{"compound": "(001)-oriented Cd₂Hg₂TeSe₃ surface", "space_group": "C2", "method": "r2SCAN+rVV10", "surface energy [J/m²]": 0.36}
{"compound": "(101̄0)-oriented W₃Bi₂O₁₂ surface", "space_group": "P6₃", "method": "r2SCAN+U+rVV10", "surface energy [J/m²]": 0.74}
{"compound": "(001)-oriented Sc₂AuAgO₄ surface", "space_group": "P2/m", "method": "r2SCAN+rVV10", "surface energy [J/m²]": 1.04}
{"compound": "(001)-oriented Y₂TlCl₇ surface", "space_group": "P2₁/c", "method": "r2SCAN+rVV10", "surface energy [J/m²]": 0.14}
{"compound": "Nb5Sb4", "space_group": "I4/m", "system": "(110) surface", "method": "r²SCAN", "surface energy [J/m²]": 0.73}
{"compound": "(201)-oriented ThAl₂SrO₆ surface", "space_group": "Cmcm", "method": "r²SCAN", "remark": "may be polar", "surface energy [J/m²]": 1.85}
{"compound": "(101)-oriented MgNa₂SiTe₄ surface", "space_group": "I4̄", "method": "r2SCAN+rVV10", "remark": "perhaps lowered by a distortion", "surface energy [J/m²]": 0.32}
{"compound": "(100)-oriented Hg₃AuPd₄ surface", "space_group": "P4/mmm", "method": "r²SCAN", "surface energy [J/m²]": 1.01}
{"compound": "Y8AlSi2O16(AsO4)", "space_group": "P1", "system": "(100) surface", "method": "r²SCAN", "surface energy [J/m²]": 1.23}
{"compound": "WMnFeAl", "space_group": "F-43m", "system": "(311) surface, no spin", "method": "r²SCAN", "surface energy [J/m²]": 3.87}
{"compound": "(123̄2)-oriented Sr₁₅SiO₁₆ surface", "space_group": "R3m", "method": "r²SCAN", "remark": "may be polar", "surface energy [J/m²]": 0.73}
{"compound": "Pt3Pb3Bi4", "space_group": "P4/m", "system": "(102) surface", "method": "r²SCAN", "remark": "perhaps lowered by a distortion", "surface energy [J/m²]": 0.45}